DFT results

Compound & Symmetry & Theory & Electronic DOS in a window of about ±0.4 eV centered on the Fermi energy [states/eV per atom] \\
\hline
rhombohedral Zr$_3$TaTe$_8$ & R$\bar{3}$m, no. 166 & DFT (LDA) & 0.453 \\